- Cu2FCl (space group P4/mmm): PET-MAD-S 1.6 (machine-learned potential) formation energy -0.7 eV/atom